Simulation summary

With rev-vdW-DF2, we obtain for the reaction CH2CHCHCH2* + O* → CH2CHCCH2* + OH* on Ir(111) (remark: a lower path, on which other bonds change too, may exist) a transition-state C–H bond length for the bond being broken of 1.49 Å, a length of the forming H-O bond in the transition state of 1.13 Å, a rigid-slab imaginary frequency at the first-order saddle point, given as a positive number of 928 cm^-1, a net adsorbate charge at the transition state from Bader analysis of -0.75 e and a zero-point energy correction to the forward activation energy of -0.17 eV.
Calculations on the surface reaction cyclo[C(C(CH3)2)CHCHC(CH2)CHCH](a) → cyclo[C(C(CH2)(CH3))CHCHC(CH2)CHCH](a) + H(a) on the Ru(0001) facet with rev-vdW-DF2 yield a transition-state C–H bond length for the bond being broken of 1.42 Å, a rigid-slab imaginary frequency at the first-order saddle point, given as a positive number of 806 cm^-1, a net adsorbate charge at the transition state from Bader analysis of -0.57 e and a zero-point energy correction to the forward activation energy of -0.12 eV.
Calculations on the step in which adsorbed CH2CHCHCH2 and adsorbed O react to give adsorbed CH2CHCHCH and adsorbed OH on Rh(111) with rev-vdW-DF2 yield a transition-state C–H bond length for the bond being broken of 1.43 Å, a length of the forming H-O bond in the transition state of 1.29 Å, a rigid-slab imaginary frequency at the first-order saddle point, given as a positive number of 1652 cm^-1, a net adsorbate charge at the transition state from Bader analysis of -0.84 e and a zero-point energy correction to the forward activation energy of -0.21 eV.
Calculations on the reaction CH3N(CH)CH2* + O* → CH3N(C)CH2* + OH* on Mo(110) with rev-vdW-DF2 yield a transition-state C–H bond length for the bond being broken of 1.53 Å, a length of the forming H-O bond in the transition state of 1.21 Å, a rigid-slab imaginary frequency at the first-order saddle point, given as a positive number of 1395 cm^-1, a net adsorbate charge at the transition state from Bader analysis of -1.86 e and a zero-point energy correction to the forward activation energy of -0.11 eV.
Calculations on CH3C(C)NCHC* → CH2C(C)NCHC* + H* on Ni(111) with rev-vdW-DF2 yield a transition-state C–H bond length for the bond being broken of 1.56 Å, a rigid-slab imaginary frequency at the first-order saddle point, given as a positive number of 986 cm^-1, a net adsorbate charge at the transition state from Bader analysis of -0.95 e and a zero-point energy correction to the forward activation energy of -0.17 eV.
Calculations on CH3N(CH)CH2CN(CH3)CH3* → CH3N(CH)CH2CN(CH2)CH3* + H* on Co(0001) with rev-vdW-DF2 yield a transition-state C–H bond length for the bond being broken of 1.49 Å, a rigid-slab imaginary frequency at the first-order saddle point, given as a positive number of 995 cm^-1, a net adsorbate charge at the transition state from Bader analysis of -0.91 e and a zero-point energy correction to the forward activation energy of -0.17 eV.